Compound & Symmetry & Case & Theory & Remark & Result \\
\hline
hexagonal LaRh₃Si₂ & P6/mmm, hexagonal & r2SCAN-relaxed structure & HSE06 & - & (ρ₀λ)_a, constant mean free path 45.9 ×10⁻¹⁶ Ω m²; ρλ along the c axis at constant λ 8.74 ×10⁻¹⁶ Ω m²; product of bulk resistivity and electron mean free path ρ0λ (constant λ, conductivity averaged over directions) 19.0 ×10⁻¹⁶ Ω m² \\
YZnGe & P63/mmc & r2SCAN structure & r2SCAN & - & (ρ₀λ)_a, constant mean free path 34.0 ×10⁻¹⁶ Ω m²; ρλ along the c axis at constant λ 56.3 ×10⁻¹⁶ Ω m²; product of bulk resistivity and electron mean free path ρ0λ (constant λ, conductivity averaged over directions) 39.2 ×10⁻¹⁶ Ω m² \\
tetragonal LiRuSn₄ & I4/mcm, tetragonal & r2SCAN-relaxed structure & PBEsol & - & (ρ₀λ)_a, constant mean free path 27.2 ×10⁻¹⁶ Ω m²; ρλ along the c axis at constant λ 13.4 ×10⁻¹⁶ Ω m²; product of bulk resistivity and electron mean free path ρ0λ (constant λ, conductivity averaged over directions) 20.2 ×10⁻¹⁶ Ω m² \\
CaCu5-type YCu₅ & - & - & RPBE & not checked against measurements & (ρ₀λ)_a, constant mean free path 14.0 ×10⁻¹⁶ Ω m²; ρλ along the c axis at constant λ 6.39 ×10⁻¹⁶ Ω m²; direction-averaged ρ₀λ product (constant mean free path approximation) 10.0 ×10⁻¹⁶ Ω m² \\